Computed values

GeSi3O8 in C2, -0.5% uniaxial strain along [010]
functional: DFT (PBEsol)
distance from germanium to the furthest atom in its first coordination sphere: 1.743 Å
average Poisson strain: 0.006 %

Zn2GeSiN4 in Pc, +0.75% biaxial strain in the (001) plane
functional: DFT (PBEsol)
distance from germanium to the furthest atom in its first coordination sphere: 1.875 Å
strain perpendicular to the (001) plane: -0.514 %

Pt$_{3}$ZrSi$_{3}$Ge in Pm, at 12 GPa
functional: DFT (PBEsol)
distance from germanium to the furthest atom in its first coordination sphere: 2.751 Å
ΔV/V$_{0}$: -6.636 %

ordered Si$_{0.5}$Ge$_{0.5}$ in Cm, at 1 GPa
functional: DFT (PBE)
distance from germanium to the furthest atom in its first coordination sphere: 2.495 Å
ΔV/V$_{0}$: -1.425 %